{"formula": "Li2CdCl4(1 1 0) surface", "sg": "Imma, No. 74", "xc": "DFT-r2SCAN", "surface formation energy [J m⁻²]": 0.23}
{"formula": "MnScGaS4", "sg": "Imma", "case": "temperature: 300", "xc": "Boltzmann equation in r²SCAN", "mean phonon Γ/ω at 300 K (r2SCAN BTE) [%]": 2.20, "relative coherence contribution to the lattice thermal conductivity at 300 K (BTE, r2SCAN) [%]": 5.00}
{"formula": "W7MoSe16", "sg": "P-6m2, No. 187", "xc": "an optimally tuned hybrid (PBE-based)", "tuned short-range exact-exchange mixing parameter [%]": 5.9, "spread Ω of the Wannier function used in the optimal tuning [Å²]": 4.32}
{"formula": "Sc5SiSe4", "sg": "I4/m, No. 87", "xc": "DFT-r2SCAN", "E_f [eV atom⁻¹]": -1.67}
{"formula": "beta-Nb2N", "xc": "r²SCAN+rVV10", "spin polarization P of the electric current (P < 0 for minority spin) [%]": 0.00, "root mean square Fermi velocity [10⁵ m/s]": 4.59, "minimum plasma frequency over all directions [eV]": 3.58, "ρλ [10⁻¹⁶ Ω m²]": 15.1, "ρ_0λ along the optimal transport axis [10⁻¹⁶ Ω m²]": 11.8, "ρλ along the worst axis [10⁻¹⁶ Ω m²]": 17.6}
{"formula": "Cs2Zn3SnP4", "sg": "C222, No. 21", "xc": "DFT-HSE06", "calculated lowest direct bandgap [eV]": 0.90}
{"formula": "CuZnGaTe3", "sg": "Cm", "case": "temperature: 300", "xc": "Boltzmann equation in PET-MAD, on a structure that the potential relaxed and DFT didn't", "coherence fraction κ_C/κ_L at 300 K (MLIP, BTE) [%]": 0.47, "proportion of heat-carrying phonon scattering due to 4-phonon interactions at 300 K (Peierls-Boltzmann equation, machine-learning force field) [%]": 15.2, "phonon mean free path at which the normalized cumulative κ_L reaches 0.5 (BTE with an MLFF, T = 300 K) [nm]": 145.7, "κ_lat (a axis, 300 K, MLIP-BTE) [W/m-K]": 11.66, "κ_L along b at 300 K (BTE, MLIP) [W/m-K]": 11.56, "MLIP-based BTE lattice thermal conductivity along c at 300 K [W/m-K]": 10.83}
{"formula": "Dy2Fe15Co2C", "sg": "C2/m", "case": "(100) surface", "xc": "DFT-r2SCAN", "surface formation energy [J m⁻²]": 2.19}
{"formula": "ScGaO3", "sg": "C2/m, No. 12", "case": "temperature: 300", "xc": "DFT-r2SCAN", "κ_ph ∥ c (300 K, BTE, r2SCAN) [W/m-K]": 18.37}
{"formula": "In2AsP", "sg": "I-42d, No. 122", "case": "temperature: 600, carriers: holes, doping: 19", "xc": "DFT-r2SCAN", "second-best-axis μ_p at 600 K computed with AMSET [cm² V⁻¹ s⁻¹]": 59, "fraction of hole scattering due to polar phonons in the pure crystal at 600 K [%]": 88, "Fröhlich scattering rate for holes in the pristine material at 600 K [per ps]": 48.6, "hole mobility at p = 10¹⁹ cm⁻³ and 600 K (AMSET) [cm² V⁻¹ s⁻¹]": 45, "hole conductivity σ_p from AMSET (10¹⁹ holes/cm³, 600 K) [S/cm]": 72, "doping-optimised p-type AMSET power factor along the most favourable axis at 600 K [μW/(cm K²)]": 36.2}
{"formula": "Rh2SnSi", "sg": "Pmmn, No. 59", "xc": "DFT-r2SCAN", "bulk elastic modulus [GPa]": 168}
{"formula": "HgZnS2", "sg": "R3m, No. 160", "xc": "strained cells' levels (r²SCAN, without spin-orbit coupling)", "deformation potential Ξ of the conduction band [eV]": 5.1}
{"formula": "ZnAlPSe", "sg": "R3m, No. 160", "case": "spin polarisation off", "xc": "HSEsol", "E_f [eV atom⁻¹]": -0.77}
{"formula": "Ti6Ni7", "sg": "R-3m, No. 166", "xc": "DFT-r2SCAN", "width of the hyperbolic energy window [eV]": 0.00, "chroma C*": 4, "L* value": 81, "redness (a*)": 4, "yellowness (b*)": 2, "minimum plasma energy over polarizations [eV]": 1.42}
{"formula": "AgIn5Te8", "sg": "P-42m, No. 111", "xc": "DD-r²SCANH with spin-orbit coupling", "offset of the lowest direct gap above the band gap computed with DD-r²SCANH [eV]": 0.00}
{"formula": "NaMn2Mo2O10H3", "sg": "C2/m, No. 12", "xc": "r²SCAN+U", "volumetric mass density [g/cm3]": 3.79, "energy relative to competing phases [meV/atom]": -9}